Relaxed structures from a DFT study of SiH2CH3 adsorbed on Co/Si-terminated CoSi(100) precovered with 13.7 Si per nm²

They can include metastable forms and reference structures, such as a clean host or a free molecule. Learned potentials proposed many of the starting structures, and made any amorphous part.

A slab (CCo48H5Si65), relaxed in rev-vdW-DF2 with the first 48 atoms held:
119
Lattice="12.4992 0 0 -3.1248 9.3744 0 0 0 27.5" pbc="T T F"
Co 0 2.219 6
Co 6.25 2.219 6
Co 3.125 5.344 6
Co 9.374 5.344 6
Co 0 8.469 6
Co 6.25 8.469 6
Si 0.983 0 6.055
Si 7.232 0 6.055
Si 4.107 3.125 6.055
Si 10.357 3.125 6.055
Si 0.983 6.25 6.055
Si 7.232 6.25 6.055
Si 4.687 0.58 6.874
Si 10.937 0.58 6.874
Co 2.468 1.562 6.929
Co 8.718 1.562 6.929
Si 1.562 3.704 6.874
Si 7.812 3.704 6.874
Co -0.657 4.687 6.929
Co 5.593 4.687 6.929
Si -1.562 6.829 6.874
Si 4.687 6.829 6.874
Co 2.468 7.812 6.929
Co 8.718 7.812 6.929
Co 4.687 2.468 8.21
Co 10.937 2.468 8.21
Co 1.562 5.593 8.21
Co 7.812 5.593 8.21
Co -1.562 8.718 8.21
Co 4.687 8.718 8.21
Si 0.58 1.562 8.264
Si 6.829 1.562 8.264
Si 3.704 4.687 8.264
Si 9.954 4.687 8.264
Si 0.58 7.812 8.264
Si 6.829 7.812 8.264
Co 5.344 0 9.138
Co 11.594 0 9.138
Si 3.125 0.983 9.084
Si 9.374 0.983 9.084
Co 2.219 3.125 9.138
Co 8.469 3.125 9.138
Si 0 4.107 9.084
Si 6.25 4.107 9.084
Co -0.906 6.25 9.138
Co 5.344 6.25 9.138
Si 3.125 7.232 9.084
Si 9.374 7.232 9.084
Co 0.013 2.221 10.407
Co 6.262 2.213 10.411
Co 3.118 5.334 10.431
Co 9.386 5.337 10.421
Co -0.006 8.461 10.43
Co 6.242 8.461 10.432
Si 0.984 0.014 10.51
Si 7.236 0.009 10.512
Si 4.118 3.119 10.473
Si 10.364 3.134 10.486
Si 0.978 6.241 10.488
Si 7.237 6.249 10.467
Si 4.694 0.584 11.269
Si 10.94 0.589 11.268
Si 1.556 3.688 11.3
Si 7.807 3.684 11.295
Co 5.61 4.699 11.318
Si 4.68 6.844 11.303
Si -1.573 6.854 11.296
Co 2.49 7.801 11.31
Co 8.733 7.802 11.31
Co 2.453 1.575 11.365
Co 8.692 1.576 11.385
Co -0.648 4.702 11.35
Co 4.723 2.464 12.609
Co 10.967 2.464 12.599
Co 7.839 5.516 12.614
Si 3.743 4.616 12.664
Co 1.532 5.503 12.657
Si 0.607 7.761 12.733
Si 6.835 7.763 12.739
Co 4.714 8.749 12.736
Co -1.535 8.769 12.725
Si 9.997 4.643 12.761
Si 0.605 1.607 12.867
Si 6.843 1.589 12.861
Co 2.219 9.274 13.447
Co 8.472 9.268 13.427
Si 3.238 0.913 13.459
Si 9.487 0.922 13.47
Si 6.213 4.073 13.512
Co 5.278 6.249 13.539
Co -0.96 6.295 13.5
Si 9.329 7.136 13.462
Si 3.082 7.178 13.461
Si -0.016 4.071 13.586
Co 2.292 3.098 13.696
Co 8.444 3.121 13.725
Si 2.782 5.229 14.838
Si 8.361 5.229 14.919
Si -0.859 7.909 15.138
Si 0.457 0.107 15.21
Si 5.443 7.788 15.24
Si 3.591 9.328 15.234
Si 7.38 9.261 15.515
Si 9.685 2.167 15.644
Si 3.533 2.307 15.564
Si -1.852 5.744 15.62
Si 1.124 9.316 15.554
Si 7.368 2.225 15.657
Si 1.199 2.343 15.708
Si 6.075 5.514 15.687
Si -0.871 3.574 15.781
Si 5.451 3.397 16.51
Si 5.309 3.129 18.846
H 4.35 0.827 18.903
H 6.125 0.775 18.98
C 5.235 1.314 19.337
H 4.092 3.858 19.322
H 6.512 3.792 19.442
H 5.186 1.214 20.431

A slab (CCo48H5Si65), relaxed in rev-vdW-DF2 with the first 48 atoms held:
119
Lattice="12.4992 0 0 -3.1248 9.3744 0 0 0 27.5" pbc="T T F"
Co 0 2.219 6
Co 6.25 2.219 6
Co 3.125 5.344 6
Co 9.374 5.344 6
Co 0 8.469 6
Co 6.25 8.469 6
Si 0.983 0 6.055
Si 7.232 0 6.055
Si 4.107 3.125 6.055
Si 10.357 3.125 6.055
Si 0.983 6.25 6.055
Si 7.232 6.25 6.055
Si 4.687 0.58 6.874
Si 10.937 0.58 6.874
Co 2.468 1.562 6.929
Co 8.718 1.562 6.929
Si 1.562 3.704 6.874
Si 7.812 3.704 6.874
Co -0.657 4.687 6.929
Co 5.593 4.687 6.929
Si -1.562 6.829 6.874
Si 4.687 6.829 6.874
Co 2.468 7.812 6.929
Co 8.718 7.812 6.929
Co 4.687 2.468 8.21
Co 10.937 2.468 8.21
Co 1.562 5.593 8.21
Co 7.812 5.593 8.21
Co -1.562 8.718 8.21
Co 4.687 8.718 8.21
Si 0.58 1.562 8.264
Si 6.829 1.562 8.264
Si 3.704 4.687 8.264
Si 9.954 4.687 8.264
Si 0.58 7.812 8.264
Si 6.829 7.812 8.264
Co 5.344 0 9.138
Co 11.594 0 9.138
Si 3.125 0.983 9.084
Si 9.374 0.983 9.084
Co 2.219 3.125 9.138
Co 8.469 3.125 9.138
Si 0 4.107 9.084
Si 6.25 4.107 9.084
Co -0.906 6.25 9.138
Co 5.344 6.25 9.138
Si 3.125 7.232 9.084
Si 9.374 7.232 9.084
Co 0.013 2.221 10.407
Co 6.262 2.213 10.412
Co 3.118 5.334 10.431
Co 9.386 5.337 10.421
Co -0.006 8.461 10.43
Co 6.242 8.461 10.432
Si 0.984 0.014 10.51
Si 7.236 0.009 10.512
Si 4.118 3.119 10.473
Si 10.364 3.134 10.487
Si 0.978 6.241 10.488
Si 7.237 6.248 10.467
Si 4.695 0.585 11.269
Si 10.94 0.589 11.268
Si 1.556 3.688 11.3
Si 7.807 3.684 11.295
Co 5.61 4.699 11.318
Si 4.68 6.844 11.303
Si -1.573 6.854 11.296
Co 2.49 7.801 11.31
Co 8.733 7.802 11.31
Co 2.453 1.574 11.364
Co 8.692 1.577 11.386
Co -0.648 4.702 11.35
Co 4.723 2.464 12.61
Co 10.966 2.464 12.598
Co 7.839 5.515 12.614
Si 3.743 4.617 12.663
Co 1.532 5.503 12.657
Si 0.607 7.761 12.734
Si 6.835 7.764 12.738
Co 4.715 8.749 12.735
Co -1.535 8.768 12.725
Si 9.996 4.642 12.762
Si 0.604 1.608 12.866
Si 6.843 1.589 12.864
Co 2.22 9.274 13.448
Co 8.472 9.268 13.427
Si 3.238 0.91 13.457
Si 9.487 0.921 13.47
Si 6.213 4.073 13.513
Co -0.96 6.295 13.501
Co 5.278 6.25 13.538
Si 9.329 7.135 13.462
Si 3.082 7.178 13.461
Si -0.016 4.07 13.587
Co 2.29 3.1 13.692
Co 8.443 3.12 13.728
Si 2.783 5.228 14.838
Si 8.36 5.23 14.919
Si -0.859 7.91 15.139
Si 0.458 0.109 15.209
Si 5.442 7.789 15.239
Si 3.589 9.328 15.238
Si 7.381 9.261 15.515
Si 9.691 2.168 15.642
Si 3.538 2.31 15.55
Si -1.853 5.746 15.621
Si 1.123 9.319 15.558
Si 7.375 2.22 15.668
Si 1.202 2.345 15.707
Si 6.073 5.513 15.684
Si -0.867 3.577 15.785
Si 5.456 3.393 16.503
Si 5.121 3.257 18.829
H 2.709 3.869 18.775
H 3.727 5.319 18.95
H 4.943 1.824 19.224
C 3.602 4.274 19.273
H 6.344 3.785 19.513
H 3.428 4.265 20.359

A slab (CCo48H5Si65), relaxed in rev-vdW-DF2 with the first 48 atoms held:
119
Lattice="12.4992 0 0 -3.1248 9.3744 0 0 0 27.5" pbc="T T F"
Co 0 2.219 6
Co 6.25 2.219 6
Co 3.125 5.344 6
Co 9.374 5.344 6
Co 0 8.469 6
Co 6.25 8.469 6
Si 0.983 0 6.055
Si 7.232 0 6.055
Si 4.107 3.125 6.055
Si 10.357 3.125 6.055
Si 0.983 6.25 6.055
Si 7.232 6.25 6.055
Si 4.687 0.58 6.874
Si 10.937 0.58 6.874
Co 2.468 1.562 6.929
Co 8.718 1.562 6.929
Si 1.562 3.704 6.874
Si 7.812 3.704 6.874
Co -0.657 4.687 6.929
Co 5.593 4.687 6.929
Si -1.562 6.829 6.874
Si 4.687 6.829 6.874
Co 2.468 7.812 6.929
Co 8.718 7.812 6.929
Co 4.687 2.468 8.21
Co 10.937 2.468 8.21
Co 1.562 5.593 8.21
Co 7.812 5.593 8.21
Co -1.562 8.718 8.21
Co 4.687 8.718 8.21
Si 0.58 1.562 8.264
Si 6.829 1.562 8.264
Si 3.704 4.687 8.264
Si 9.954 4.687 8.264
Si 0.58 7.812 8.264
Si 6.829 7.812 8.264
Co 5.344 0 9.138
Co 11.594 0 9.138
Si 3.125 0.983 9.084
Si 9.374 0.983 9.084
Co 2.219 3.125 9.138
Co 8.469 3.125 9.138
Si 0 4.107 9.084
Si 6.25 4.107 9.084
Co -0.906 6.25 9.138
Co 5.344 6.25 9.138
Si 3.125 7.232 9.084
Si 9.374 7.232 9.084
Co 0.013 2.221 10.407
Co 6.262 2.213 10.411
Co 3.118 5.334 10.432
Co 9.386 5.337 10.421
Co -0.006 8.461 10.43
Co 6.242 8.461 10.432
Si 0.984 0.014 10.51
Si 7.236 0.008 10.511
Si 4.117 3.119 10.473
Si 10.364 3.134 10.486
Si 0.977 6.241 10.488
Si 7.237 6.249 10.467
Si 4.694 0.584 11.269
Si 10.94 0.589 11.268
Si 1.556 3.688 11.3
Si 7.807 3.684 11.295
Co 5.61 4.699 11.318
Si 4.679 6.844 11.303
Si -1.573 6.855 11.296
Co 2.489 7.801 11.31
Co 8.733 7.802 11.31
Co 2.452 1.575 11.366
Co 8.692 1.576 11.385
Co -0.648 4.702 11.35
Co 4.723 2.464 12.607
Co 10.967 2.464 12.599
Co 7.838 5.516 12.614
Si 3.743 4.615 12.664
Co 1.532 5.503 12.658
Si 0.607 7.761 12.734
Si 6.834 7.764 12.738
Co 4.713 8.748 12.735
Co -1.535 8.769 12.726
Si 9.996 4.643 12.761
Si 0.605 1.607 12.868
Si 6.843 1.587 12.861
Co 2.218 9.274 13.449
Co 8.471 9.268 13.427
Si 3.239 0.914 13.461
Si 9.487 0.921 13.469
Si 6.212 4.072 13.511
Co 5.278 6.25 13.538
Co -0.961 6.295 13.502
Si 9.329 7.136 13.462
Si 3.081 7.178 13.462
Si -0.017 4.071 13.587
Co 2.292 3.097 13.698
Co 8.443 3.12 13.723
Si 2.784 5.228 14.838
Si 8.359 5.228 14.917
Si -0.859 7.91 15.139
Si 0.455 0.106 15.211
Si 5.442 7.788 15.239
Si 3.589 9.327 15.237
Si 7.379 9.261 15.516
Si 9.683 2.167 15.644
Si 3.522 2.3 15.576
Si -1.856 5.747 15.622
Si 1.123 9.316 15.56
Si 7.365 2.225 15.652
Si 1.192 2.344 15.707
Si 6.071 5.512 15.684
Si -0.875 3.576 15.781
Si 5.444 3.393 16.502
Si 5.41 3.196 18.847
H 5.245 1.756 19.221
H 7.88 3.321 19.153
H 7.147 4.942 19.239
H 4.233 3.957 19.371
C 7.02 3.89 19.535
H 7.03 3.837 20.633

A slab (CCo48H5Si65), relaxed in rev-vdW-DF2 with the first 48 atoms held:
119
Lattice="12.4992 0 0 -3.1248 9.3744 0 0 0 27.5" pbc="T T F"
Co 0 2.219 6
Co 6.25 2.219 6
Co 3.125 5.344 6
Co 9.374 5.344 6
Co 0 8.469 6
Co 6.25 8.469 6
Si 0.983 0 6.055
Si 7.232 0 6.055
Si 4.107 3.125 6.055
Si 10.357 3.125 6.055
Si 0.983 6.25 6.055
Si 7.232 6.25 6.055
Si 4.687 0.58 6.874
Si 10.937 0.58 6.874
Co 2.468 1.562 6.929
Co 8.718 1.562 6.929
Si 1.562 3.704 6.874
Si 7.812 3.704 6.874
Co -0.657 4.687 6.929
Co 5.593 4.687 6.929
Si -1.562 6.829 6.874
Si 4.687 6.829 6.874
Co 2.468 7.812 6.929
Co 8.718 7.812 6.929
Co 4.687 2.468 8.21
Co 10.937 2.468 8.21
Co 1.562 5.593 8.21
Co 7.812 5.593 8.21
Co -1.562 8.718 8.21
Co 4.687 8.718 8.21
Si 0.58 1.562 8.264
Si 6.829 1.562 8.264
Si 3.704 4.687 8.264
Si 9.954 4.687 8.264
Si 0.58 7.812 8.264
Si 6.829 7.812 8.264
Co 5.344 0 9.138
Co 11.594 0 9.138
Si 3.125 0.983 9.084
Si 9.374 0.983 9.084
Co 2.219 3.125 9.138
Co 8.469 3.125 9.138
Si 0 4.107 9.084
Si 6.25 4.107 9.084
Co -0.906 6.25 9.138
Co 5.344 6.25 9.138
Si 3.125 7.232 9.084
Si 9.374 7.232 9.084
Co 0.006 2.215 10.411
Co 6.267 2.217 10.409
Co 3.127 5.335 10.437
Co 9.376 5.335 10.429
Co -0.006 8.468 10.43
Co 6.242 8.457 10.427
Si 0.985 0.009 10.509
Si 7.236 0.013 10.508
Si 4.119 3.122 10.478
Si 10.362 3.128 10.479
Si 7.234 6.238 10.479
Si 0.983 6.253 10.476
Si 4.693 0.588 11.27
Si 10.938 0.589 11.265
Si 1.549 3.689 11.296
Si 7.808 3.678 11.3
Co -0.65 4.702 11.318
Si -1.572 6.848 11.296
Si 4.681 6.844 11.299
Co 2.487 7.812 11.309
Co 8.738 7.795 11.31
Co 2.443 1.575 11.376
Co 8.701 1.574 11.38
Co 5.611 4.693 11.353
Co 4.721 2.453 12.606
Co 10.972 2.488 12.607
Co 1.532 5.522 12.625
Co 7.826 5.486 12.649
Si 3.738 4.614 12.681
Si 0.602 7.768 12.741
Si 6.843 7.754 12.711
Co -1.536 8.749 12.73
Co 4.717 8.742 12.723
Si 0.582 1.59 12.838
Si 10.006 4.634 12.754
Si 6.861 1.581 12.878
Co 8.459 9.267 13.418
Si 3.225 0.92 13.464
Si 9.492 0.925 13.467
Co -0.933 6.247 13.49
Co 5.294 6.286 13.548
Si 9.332 7.138 13.473
Si 3.079 7.197 13.462
Co 2.21 9.286 13.456
Si 6.215 4.05 13.576
Si -0.023 4.093 13.551
Co 2.22 3.107 13.683
Co 8.499 3.097 13.73
Si 2.785 5.256 14.821
Si 8.434 5.236 14.928
Si 5.421 7.905 15.147
Si 0.464 0.053 15.187
Si -0.876 7.811 15.205
Si 3.526 9.353 15.287
Si 1.088 9.283 15.55
Si 7.381 9.304 15.529
Si 3.384 2.24 15.634
Si 9.731 2.225 15.63
Si 1.051 2.37 15.588
Si -1.715 5.591 15.561
Si 7.423 2.193 15.697
Si 6.159 5.677 15.748
Si 5.431 3.472 15.851
Si -0.911 3.509 16.409
Si -0.777 3.463 18.756
H 1.622 4.126 18.867
H 0.564 5.555 18.945
H -0.611 2.048 19.218
H 10.44 3.999 19.314
C 0.687 4.518 19.292
H 0.782 4.529 20.387

A slab (Co48Si64), relaxed in rev-vdW-DF2 with the first 48 atoms held:
112
Lattice="12.4992 0 0 -3.1248 9.3744 0 0 0 27.5" pbc="T T F"
Co 0 2.219 6
Co 6.25 2.219 6
Co 3.125 5.344 6
Co 9.374 5.344 6
Co 0 8.469 6
Co 6.25 8.469 6
Si 0.983 0 6.055
Si 7.232 0 6.055
Si 4.107 3.125 6.055
Si 10.357 3.125 6.055
Si 0.983 6.25 6.055
Si 7.232 6.25 6.055
Si 4.687 0.58 6.874
Si 10.937 0.58 6.874
Co 2.468 1.562 6.929
Co 8.718 1.562 6.929
Si 1.562 3.704 6.874
Si 7.812 3.704 6.874
Co -0.657 4.687 6.929
Co 5.593 4.687 6.929
Si -1.562 6.829 6.874
Si 4.687 6.829 6.874
Co 2.468 7.812 6.929
Co 8.718 7.812 6.929
Co 4.687 2.468 8.21
Co 10.937 2.468 8.21
Co 1.562 5.593 8.21
Co 7.812 5.593 8.21
Co -1.562 8.718 8.21
Co 4.687 8.718 8.21
Si 0.58 1.562 8.264
Si 6.829 1.562 8.264
Si 3.704 4.687 8.264
Si 9.954 4.687 8.264
Si 0.58 7.812 8.264
Si 6.829 7.812 8.264
Co 5.344 0 9.138
Co 11.594 0 9.138
Si 3.125 0.983 9.084
Si 9.374 0.983 9.084
Co 2.219 3.125 9.138
Co 8.469 3.125 9.138
Si 0 4.107 9.084
Si 6.25 4.107 9.084
Co -0.906 6.25 9.138
Co 5.344 6.25 9.138
Si 3.125 7.232 9.084
Si 9.374 7.232 9.084
Co 0.014 2.222 10.409
Co 6.265 2.216 10.41
Co 3.124 5.334 10.433
Co 9.373 5.334 10.432
Co -0.006 8.461 10.428
Co 6.244 8.459 10.43
Si 0.984 0.015 10.509
Si 7.238 0.009 10.508
Si 4.119 3.122 10.468
Si 10.362 3.132 10.486
Si 0.979 6.243 10.485
Si 7.232 6.242 10.479
Si 4.695 0.581 11.265
Si 10.941 0.587 11.269
Si 1.559 3.69 11.299
Si 7.807 3.681 11.309
Co -0.652 4.702 11.347
Co 5.615 4.691 11.328
Si 4.682 6.841 11.297
Si -1.574 6.854 11.293
Co 2.49 7.804 11.307
Co 8.731 7.798 11.312
Co 2.452 1.577 11.362
Co 8.699 1.572 11.379
Co 4.719 2.463 12.587
Co 10.972 2.463 12.599
Co 1.532 5.511 12.648
Si 3.747 4.618 12.671
Co 7.8 5.501 12.661
Si 0.61 7.768 12.734
Si 6.837 7.761 12.739
Co 4.719 8.738 12.722
Co -1.534 8.768 12.718
Si 6.846 1.586 12.849
Si 9.991 4.642 12.759
Si 0.607 1.606 12.869
Co 2.223 9.28 13.446
Co 8.475 9.262 13.427
Si 3.236 0.92 13.456
Si 9.487 0.925 13.47
Co -0.956 6.296 13.494
Co 5.28 6.251 13.536
Si 9.338 7.132 13.459
Si 3.083 7.188 13.46
Si 6.177 4.02 13.588
Si -0.01 4.077 13.575
Co 2.289 3.103 13.682
Co 8.456 3.118 13.715
Si 2.777 5.239 14.828
Si 8.387 5.22 14.936
Si -0.845 7.908 15.138
Si 0.471 0.108 15.198
Si 5.433 7.815 15.22
Si 3.566 9.358 15.258
Si 7.379 9.268 15.512
Si 3.575 2.343 15.57
Si -1.831 5.739 15.621
Si 1.122 9.345 15.556
Si 9.657 2.161 15.652
Si 1.221 2.343 15.697
Si 7.335 2.273 15.657
Si -0.879 3.546 15.749
Si 6.095 5.544 15.678
Si 5.463 3.455 16.583
